Simulation summary

Within rev-vdW-DF2, the fragmentation Ta(NH$_{3}$)F$_{5}$(a) → TaF$_{5}$(a) + NH$_{3}$(a) on (10$\bar{1}$1)-oriented ε-TaN with nitrogen termination is found to have a d$_{TS}$(Ta-N), breaking bond of 3.57 Å, a transition-state imaginary-mode wavenumber with immobile slab atoms, sign dropped of 112 cm⁻¹, a net Bader charge of the adsorbate at the transition state of -0.94 e and a ΔZPE‡ (forward) of -0.10 eV.